Relaxed structures from a DFT study of Pt on Ge's site at the 90° Shockley partial in Ge (Fd-3m)

They can include metastable forms and reference structures, such as a clean host or a free molecule. Learned potentials proposed many of the starting structures, and made any amorphous part.

The defect in the dipole's cell (Ge575Pt, charge +2), relaxed in r2SCAN:
576
Lattice="19.6666 -19.7399 -0.006 21.9507 19.7399 -0.0039 0 0 16.0607" pbc="T T T"
Ge 17.181 -13.556 0.045
Ge 24.102 -13.556 0.043
Ge 19.494 -12.737 0.037
Ge 26.371 -12.684 0.033
Ge 12.454 -10.282 0.031
Ge 19.46 -10.271 -0.005
Ge 14.792 -9.448 -0.003
Ge 32.087 3.528 0.045
Ge 32.079 6.048 0.033
Ge 34.408 6.955 0.042
Ge 27.422 9.442 0
Ge 22.751 10.278 -0.005
Ge 29.757 10.285 0.029
Ge 15.833 12.707 0.035
Ge 22.716 12.744 0.039
Ge 18.105 13.568 0.04
Ge 25.029 13.561 0.049
Ge 21.934 -16.856 0.101
Ge 17.289 -16.02 0.086
Ge 7.801 -6.95 0.055
Ge 10.132 -6.045 0.05
Ge 10.12 -3.522 0.074
Ge 33.196 -3.022 0.088
Ge 5.279 -2.872 0.116
Ge 36.932 2.88 0.094
Ge 9.039 3.029 0.12
Ge 4.54 3.727 0.104
Ge 17.999 16.024 0.094
Ge 24.922 16.025 0.095
Ge 20.274 16.863 0.101
Ge 39.624 -0.413 0.187
Ge 2.584 0.42 0.201
Ge 37.27 0.418 0.243
Ge 4.938 -0.411 0.27
Ge 32.817 -0.634 0.423
Ge 9.484 0.651 0.552
Ge 30.53 -0.46 1.406
Ge 11.86 0.667 1.494
Ge 16.448 -0.414 1.766
Ge 18.81 0.411 1.83
Ge 29.771 -10.219 1.941
Ge 32.074 -7.063 1.935
Ge 25.235 -6.968 1.95
Ge 20.662 -6.163 1.946
Ge 27.536 -6.146 1.929
Ge 20.779 -3.697 1.908
Ge 27.609 -3.692 1.902
Ge 13.728 -3.631 1.902
Ge 16.13 -2.864 1.895
Ge 23.115 -2.861 1.903
Ge 29.9 -2.872 1.926
Ge 23.466 -0.414 1.862
Ge 25.872 0.398 1.85
Ge 19.105 2.866 1.891
Ge 26.095 2.856 1.896
Ge 12.306 3.049 1.865
Ge 28.496 3.585 1.891
Ge 21.438 3.703 1.901
Ge 14.617 3.758 1.877
Ge 14.677 6.2 1.922
Ge 21.55 6.168 1.945
Ge 16.979 6.998 1.942
Ge 10.118 7.105 1.941
Ge 12.424 10.256 1.943
Ge 15.992 -12.746 2.046
Ge 22.954 -12.73 2.043
Ge 15.967 -10.271 2.009
Ge 22.917 -10.268 1.997
Ge 18.296 -9.455 1.997
Ge 11.289 -9.426 2.04
Ge 25.21 -9.421 1.986
Ge 18.332 -6.986 1.956
Ge 11.303 -6.916 2.045
Ge 34.353 -6.235 2.042
Ge 13.661 -6.117 1.96
Ge 28.564 6.092 1.962
Ge 30.912 6.913 2.034
Ge 23.88 6.989 1.953
Ge 17.001 9.446 1.986
Ge 30.922 9.425 2.036
Ge 23.914 9.457 1.997
Ge 19.294 10.283 1.995
Ge 26.244 10.271 2.008
Ge 19.255 12.743 2.042
Ge 26.219 12.747 2.05
Ge 18.474 -16.847 2.104
Ge 20.77 -16.021 2.099
Ge 13.667 -13.586 2.058
Ge 20.658 -13.559 2.052
Ge 6.591 -6.15 2.068
Ge 34.288 -3.802 2.105
Ge 6.51 -3.674 2.11
Ge 36.518 -2.886 2.108
Ge 8.828 -2.771 2.121
Ge 33.381 2.777 2.091
Ge 5.687 2.895 2.122
Ge 35.698 3.679 2.084
Ge 7.91 3.825 2.116
Ge 7.847 6.258 2.052
Ge 21.55 13.567 2.052
Ge 21.438 16.028 2.101
Ge 23.733 16.853 2.11
Ge 1.468 -0.42 2.203
Ge 40.736 0.425 2.19
Ge 36.163 -0.434 2.278
Ge 6.05 0.441 2.301
Ge 33.779 0.336 2.425
Ge 8.43 -0.328 2.489
Pt 29.294 0.205 3.391
Ge 12.927 -0.313 3.576
Ge 15.325 0.425 3.748
Ge 19.933 -0.42 3.842
Ge 22.289 0.42 3.846
Ge 29.693 2.592 3.838
Ge 28.625 -9.437 3.949
Ge 28.621 -7.016 3.937
Ge 30.929 -6.297 3.929
Ge 30.923 -3.887 3.908
Ge 17.28 -3.697 3.91
Ge 24.206 -3.702 3.919
Ge 19.639 -2.876 3.909
Ge 26.51 -2.865 3.905
Ge 12.558 -2.764 3.901
Ge 26.995 -0.437 3.896
Ge 15.67 2.873 3.877
Ge 22.577 2.878 3.905
Ge 17.989 3.694 3.899
Ge 24.939 3.694 3.905
Ge 11.257 3.933 3.897
Ge 18.095 6.156 3.946
Ge 11.259 6.336 3.937
Ge 13.573 7.044 3.931
Ge 26.369 -12.688 4.047
Ge 12.453 -10.285 4.046
Ge 19.455 -10.277 4.01
Ge 26.334 -10.252 3.998
Ge 14.791 -9.451 4.012
Ge 21.766 -9.453 4
Ge 14.821 -6.965 3.972
Ge 21.796 -6.991 3.961
Ge 17.173 -6.167 3.957
Ge 24.104 -6.158 3.953
Ge 25.037 6.162 3.954
Ge 20.406 6.99 3.954
Ge 27.391 6.956 3.961
Ge 27.422 9.446 4.009
Ge 13.573 9.466 3.951
Ge 20.438 9.455 3.999
Ge 15.868 10.269 3.996
Ge 22.75 10.278 4.008
Ge 29.757 10.284 4.043
Ge 15.833 12.705 4.046
Ge 21.933 -16.857 4.115
Ge 17.282 -16.023 4.102
Ge 17.177 -13.56 4.06
Ge 24.1 -13.558 4.057
Ge 19.49 -12.742 4.053
Ge 7.801 -6.95 4.069
Ge 10.132 -6.046 4.065
Ge 10.12 -3.523 4.089
Ge 33.143 -2.991 4.116
Ge 5.28 -2.873 4.131
Ge 36.922 2.879 4.111
Ge 9.039 3.029 4.135
Ge 32.082 3.51 4.059
Ge 4.54 3.725 4.119
Ge 32.078 6.038 4.051
Ge 34.407 6.95 4.057
Ge 22.716 12.743 4.053
Ge 18.104 13.567 4.055
Ge 25.029 13.561 4.062
Ge 18 16.024 4.109
Ge 24.923 16.025 4.109
Ge 20.274 16.862 4.116
Ge 39.618 -0.414 4.204
Ge 2.584 0.419 4.216
Ge 4.939 -0.412 4.285
Ge 37.261 0.419 4.266
Ge 32.625 -0.606 4.472
Ge 9.486 0.651 4.567
Ge 30.188 -0.594 5.455
Ge 11.862 0.667 5.509
Ge 16.447 -0.413 5.781
Ge 18.808 0.411 5.844
Ge 25.714 0.404 5.807
Ge 28.505 3.571 5.843
Ge 32.079 -7.075 5.943
Ge 27.519 -6.197 5.947
Ge 27.569 -3.761 5.905
Ge 20.764 -3.703 5.926
Ge 13.727 -3.631 5.917
Ge 29.866 -3.012 5.895
Ge 16.128 -2.864 5.911
Ge 23.091 -2.867 5.917
Ge 23.369 -0.413 5.865
Ge 26.086 2.849 5.905
Ge 19.103 2.865 5.905
Ge 12.307 3.049 5.88
Ge 21.435 3.702 5.912
Ge 14.618 3.758 5.891
Ge 28.557 6.08 5.947
Ge 14.677 6.2 5.936
Ge 15.964 -10.274 6.025
Ge 22.909 -10.279 6.013
Ge 29.771 -10.22 5.955
Ge 18.293 -9.459 6.012
Ge 25.201 -9.44 6.003
Ge 18.326 -6.99 5.972
Ge 25.218 -6.995 5.966
Ge 20.654 -6.168 5.962
Ge 34.351 -6.232 6.047
Ge 13.659 -6.118 5.975
Ge 21.549 6.168 5.958
Ge 30.905 6.908 6.043
Ge 16.98 6.998 5.956
Ge 23.879 6.99 5.963
Ge 10.118 7.104 5.956
Ge 17 9.446 5.999
Ge 23.913 9.458 6.01
Ge 12.427 10.247 5.956
Ge 19.293 10.283 6.009
Ge 26.243 10.271 6.019
Ge 18.472 -16.85 6.118
Ge 20.768 -16.025 6.114
Ge 13.663 -13.588 6.075
Ge 20.655 -13.564 6.067
Ge 15.989 -12.749 6.062
Ge 22.95 -12.738 6.058
Ge 11.287 -9.428 6.055
Ge 11.302 -6.917 6.06
Ge 6.591 -6.15 6.082
Ge 34.284 -3.797 6.106
Ge 6.51 -3.674 6.124
Ge 36.515 -2.886 6.117
Ge 8.829 -2.771 6.136
Ge 33.369 2.784 6.108
Ge 5.687 2.894 6.137
Ge 35.693 3.677 6.107
Ge 7.91 3.824 6.131
Ge 7.847 6.257 6.067
Ge 30.919 9.422 6.05
Ge 19.254 12.743 6.056
Ge 26.218 12.747 6.063
Ge 21.55 13.566 6.066
Ge 21.439 16.027 6.114
Ge 23.734 16.852 6.124
Ge 1.468 -0.421 6.217
Ge 40.736 0.424 6.203
Ge 36.113 -0.44 6.275
Ge 6.052 0.441 6.315
Ge 33.706 0.33 6.44
Ge 8.432 -0.328 6.504
Ge 12.927 -0.313 7.592
Ge 29.21 0.331 7.595
Ge 26.829 -0.415 7.794
Ge 15.325 0.427 7.765
Ge 30.94 -6.314 7.94
Ge 30.94 -3.91 7.913
Ge 17.275 -3.699 7.928
Ge 24.209 -3.691 7.928
Ge 19.631 -2.877 7.927
Ge 26.523 -2.867 7.903
Ge 12.557 -2.764 7.916
Ge 19.915 -0.419 7.867
Ge 22.26 0.425 7.872
Ge 29.63 2.774 7.893
Ge 15.669 2.876 7.894
Ge 22.568 2.88 7.92
Ge 17.988 3.694 7.915
Ge 24.93 3.701 7.911
Ge 11.257 3.933 7.912
Ge 13.575 7.041 7.947
Ge 19.455 -10.276 8.026
Ge 26.335 -10.257 8.015
Ge 14.789 -9.452 8.028
Ge 21.766 -9.451 8.014
Ge 28.627 -9.446 7.968
Ge 14.819 -6.966 7.988
Ge 21.796 -6.987 7.976
Ge 28.627 -7.028 7.955
Ge 17.17 -6.168 7.973
Ge 24.105 -6.151 7.966
Ge 18.094 6.155 7.96
Ge 25.034 6.167 7.967
Ge 11.26 6.335 7.952
Ge 20.405 6.99 7.968
Ge 27.391 6.951 7.963
Ge 27.42 9.442 8.016
Ge 13.575 9.462 7.967
Ge 20.438 9.455 8.013
Ge 15.868 10.269 8.008
Ge 22.75 10.278 8.022
Ge 21.933 -16.858 8.13
Ge 17.285 -16.024 8.117
Ge 17.176 -13.56 8.075
Ge 24.1 -13.561 8.073
Ge 19.49 -12.741 8.067
Ge 26.37 -12.692 8.064
Ge 12.451 -10.285 8.062
Ge 7.801 -6.95 8.084
Ge 10.131 -6.046 8.08
Ge 10.12 -3.522 8.104
Ge 33.164 -3.014 8.135
Ge 5.281 -2.873 8.145
Ge 36.925 2.878 8.124
Ge 32.076 3.523 8.081
Ge 4.54 3.723 8.134
Ge 32.071 6.045 8.067
Ge 34.403 6.951 8.074
Ge 29.755 10.284 8.057
Ge 15.831 12.707 8.055
Ge 22.716 12.743 8.067
Ge 18.104 13.568 8.068
Ge 25.029 13.561 8.075
Ge 17.998 16.025 8.122
Ge 24.923 16.024 8.122
Ge 20.273 16.862 8.128
Ge 39.605 -0.416 8.207
Ge 2.587 0.418 8.228
Ge 9.04 3.028 8.15
Ge 4.941 -0.412 8.298
Ge 37.24 0.414 8.26
Ge 32.706 -0.635 8.545
Ge 9.487 0.65 8.583
Ge 30.335 -0.659 9.484
Ge 11.864 0.667 9.527
Ge 16.442 -0.413 9.802
Ge 25.737 0.427 9.827
Ge 20.769 -3.699 9.939
Ge 27.582 -3.743 9.916
Ge 13.726 -3.631 9.934
Ge 29.893 -3.032 9.898
Ge 16.127 -2.864 9.928
Ge 23.099 -2.859 9.93
Ge 23.384 -0.404 9.873
Ge 18.799 0.413 9.868
Ge 19.101 2.867 9.922
Ge 26.072 2.876 9.921
Ge 12.307 3.05 9.896
Ge 28.471 3.648 9.911
Ge 21.433 3.705 9.929
Ge 14.618 3.761 9.91
Ge 15.966 -10.271 10.04
Ge 22.911 -10.276 10.028
Ge 29.773 -10.225 9.973
Ge 18.294 -9.456 10.027
Ge 25.203 -9.435 10.016
Ge 32.084 -7.08 9.962
Ge 18.328 -6.988 9.987
Ge 25.224 -6.988 9.978
Ge 20.656 -6.164 9.977
Ge 27.525 -6.183 9.955
Ge 13.659 -6.116 9.991
Ge 28.544 6.128 9.979
Ge 14.676 6.204 9.956
Ge 21.548 6.17 9.974
Ge 16.98 6.997 9.972
Ge 23.877 6.992 9.979
Ge 10.12 7.101 9.973
Ge 17 9.445 10.013
Ge 23.912 9.46 10.025
Ge 12.429 10.244 9.973
Ge 19.294 10.281 10.025
Ge 26.242 10.271 10.03
Ge 18.475 -16.849 10.132
Ge 20.77 -16.023 10.128
Ge 13.666 -13.585 10.09
Ge 20.656 -13.563 10.081
Ge 15.991 -12.746 10.077
Ge 22.952 -12.735 10.073
Ge 11.287 -9.423 10.071
Ge 11.302 -6.914 10.076
Ge 34.36 -6.244 10.066
Ge 6.591 -6.15 10.098
Ge 34.298 -3.812 10.126
Ge 6.51 -3.674 10.139
Ge 36.522 -2.885 10.135
Ge 33.378 2.782 10.124
Ge 35.699 3.68 10.118
Ge 7.91 3.823 10.146
Ge 7.847 6.255 10.083
Ge 30.903 6.922 10.062
Ge 30.92 9.43 10.067
Ge 19.254 12.741 10.07
Ge 26.218 12.747 10.075
Ge 21.551 13.565 10.08
Ge 21.438 16.026 10.128
Ge 23.734 16.85 10.138
Ge 8.828 -2.771 10.152
Ge 1.467 -0.423 10.224
Ge 40.736 0.424 10.205
Ge 5.687 2.893 10.153
Ge 36.154 -0.431 10.305
Ge 6.05 0.44 10.331
Ge 8.43 -0.328 10.519
Ge 33.774 0.34 10.475
Ge 12.928 -0.313 11.611
Ge 29.271 0.335 11.558
Ge 26.879 -0.411 11.793
Ge 15.327 0.426 11.786
Ge 30.954 -3.914 11.926
Ge 17.28 -3.696 11.943
Ge 24.219 -3.683 11.94
Ge 19.638 -2.874 11.943
Ge 26.536 -2.858 11.915
Ge 12.558 -2.763 11.933
Ge 19.927 -0.417 11.882
Ge 22.278 0.427 11.889
Ge 29.648 2.779 11.901
Ge 15.67 2.875 11.91
Ge 22.567 2.884 11.937
Ge 17.989 3.695 11.933
Ge 24.924 3.708 11.935
Ge 11.257 3.933 11.929
Ge 19.458 -10.272 12.04
Ge 26.335 -10.254 12.029
Ge 14.791 -9.449 12.043
Ge 21.769 -9.447 12.029
Ge 28.626 -9.44 11.981
Ge 14.822 -6.964 12.003
Ge 21.802 -6.983 11.99
Ge 28.627 -7.021 11.966
Ge 30.942 -6.314 11.959
Ge 17.173 -6.165 11.989
Ge 24.112 -6.145 11.979
Ge 18.095 6.158 11.978
Ge 25.032 6.175 11.985
Ge 11.259 6.335 11.971
Ge 13.572 7.05 11.968
Ge 20.407 6.989 11.987
Ge 27.381 6.98 11.99
Ge 13.571 9.474 11.993
Ge 20.438 9.454 12.03
Ge 27.416 9.46 12.038
Ge 15.871 10.263 12.025
Ge 22.751 10.276 12.039
Ge 21.933 -16.857 12.145
Ge 17.29 -16.019 12.131
Ge 17.181 -13.556 12.09
Ge 24.1 -13.559 12.088
Ge 19.494 -12.738 12.082
Ge 26.369 -12.69 12.078
Ge 12.453 -10.281 12.077
Ge 7.801 -6.947 12.1
Ge 10.132 -6.043 12.096
Ge 10.12 -3.521 12.121
Ge 33.176 -3.017 12.145
Ge 36.932 2.882 12.138
Ge 32.089 3.533 12.093
Ge 4.54 3.724 12.149
Ge 32.076 6.053 12.081
Ge 34.407 6.955 12.088
Ge 29.755 10.29 12.074
Ge 15.837 12.697 12.073
Ge 22.715 12.742 12.084
Ge 18.107 13.566 12.084
Ge 25.03 13.556 12.093
Ge 18.004 16.023 12.137
Ge 24.922 16.022 12.139
Ge 20.279 16.861 12.144
Ge 5.279 -2.874 12.161
Ge 39.635 -0.413 12.223
Ge 2.58 0.418 12.242
Ge 9.039 3.029 12.167
Ge 4.936 -0.413 12.313
Ge 37.291 0.423 12.276
Ge 32.73 -0.636 12.547
Ge 9.484 0.651 12.598
Ge 30.353 -0.641 13.47
Ge 11.86 0.667 13.542
Ge 16.454 -0.413 13.82
Ge 25.781 0.426 13.838
Ge 27.593 -3.733 13.93
Ge 13.729 -3.63 13.949
Ge 29.903 -3.009 13.902
Ge 16.131 -2.863 13.944
Ge 23.112 -2.855 13.946
Ge 23.417 -0.402 13.886
Ge 18.819 0.411 13.888
Ge 19.104 2.867 13.94
Ge 26.082 2.877 13.934
Ge 12.307 3.048 13.912
Ge 28.478 3.654 13.913
Ge 14.618 3.76 13.924
Ge 22.914 -10.272 14.043
Ge 29.77 -10.217 13.989
Ge 18.297 -9.453 14.042
Ge 25.206 -9.43 14.031
Ge 18.333 -6.985 14.001
Ge 25.229 -6.982 13.992
Ge 32.073 -7.05 13.996
Ge 20.662 -6.161 13.992
Ge 27.529 -6.174 13.968
Ge 13.661 -6.115 14.006
Ge 20.779 -3.696 13.954
Ge 21.436 3.702 13.951
Ge 28.547 6.132 13.988
Ge 14.677 6.202 13.969
Ge 21.55 6.168 13.993
Ge 16.98 6.999 13.989
Ge 23.88 6.989 14.002
Ge 10.118 7.107 13.989
Ge 17.001 9.447 14.033
Ge 23.913 9.458 14.044
Ge 12.422 10.266 14.001
Ge 19.295 10.283 14.041
Ge 18.477 -16.848 14.148
Ge 20.771 -16.022 14.144
Ge 13.671 -13.58 14.104
Ge 20.658 -13.561 14.097
Ge 15.995 -12.742 14.091
Ge 22.953 -12.732 14.088
Ge 15.969 -10.268 14.055
Ge 11.289 -9.422 14.086
Ge 11.303 -6.913 14.091
Ge 34.363 -6.251 14.079
Ge 6.591 -6.15 14.114
Ge 34.306 -3.826 14.134
Ge 36.527 -2.887 14.146
Ge 33.388 2.79 14.136
Ge 35.706 3.687 14.132
Ge 7.847 6.259 14.099
Ge 30.907 6.924 14.077
Ge 30.921 9.431 14.081
Ge 26.243 10.27 14.056
Ge 19.254 12.742 14.088
Ge 26.218 12.746 14.098
Ge 21.551 13.567 14.098
Ge 21.438 16.028 14.146
Ge 6.508 -3.674 14.156
Ge 8.827 -2.771 14.167
Ge 1.47 -0.421 14.247
Ge 40.74 0.425 14.232
Ge 5.686 2.895 14.168
Ge 7.91 3.826 14.162
Ge 23.734 16.852 14.156
Ge 36.192 -0.429 14.299
Ge 6.047 0.441 14.345
Ge 33.835 0.354 14.447
Ge 8.427 -0.328 14.534
Ge 29.316 0.338 15.545
Ge 12.926 -0.313 15.623
Ge 26.921 -0.407 15.82
Ge 15.324 0.426 15.796
Ge 26.55 -2.85 15.933
Ge 12.557 -2.764 15.947
Ge 19.954 -0.42 15.903
Ge 22.322 0.419 15.916
Ge 29.646 2.786 15.901
Ge 15.67 2.874 15.924
Ge 17.989 3.695 15.948
Ge 11.257 3.933 15.943
Ge 26.337 -10.246 16.045
Ge 21.771 -9.445 16.044
Ge 28.627 -9.428 15.999
Ge 14.823 -6.963 16.018
Ge 21.806 -6.98 16.005
Ge 28.627 -7.004 15.986
Ge 30.926 -6.252 15.997
Ge 17.176 -6.165 16.003
Ge 24.116 -6.14 15.994
Ge 30.934 -3.826 15.972
Ge 17.284 -3.696 15.957
Ge 24.231 -3.679 15.958
Ge 19.645 -2.874 15.957
Ge 22.579 2.878 15.955
Ge 24.938 3.693 15.957
Ge 18.095 6.157 15.993
Ge 25.039 6.162 16.005
Ge 11.259 6.336 15.984
Ge 13.573 7.045 15.979
Ge 20.406 6.991 16.002
Ge 27.395 6.95 16.016
Ge 13.574 9.468 16.002
Ge 20.439 9.455 16.046
Ge 15.868 10.27 16.044
